First-principles data

| compound | case | theory | remark | nearest-neighbor distance from the molecule's Hf to surface Rh [Å] | nearest-neighbor distance from the molecule's N to surface Rh [Å] | max. Δd/d_0 of the molecule's Hf-N bonds on adsorption [%] | q_Bader of the adsorbed molecule [e] |
|---|---|---|---|---|---|---|---|
| bare Rh(111) | tetrakis(dimethylamido)hafnium adsorbed, 0.99 nm² cell | r2SCAN+rVV10 | crowded by its periodic images; r2SCAN+rVV10's magnetism here may be an artefact | 2.77 | 2.17 | 5 | 0.26 |